Computed values

PET-MAD-S 1.6 (machine-learned potential) gives the (11-20) surface of AuInSn (R-3m) (7.0 Å film) a γ_surf of 0.61 J m-2.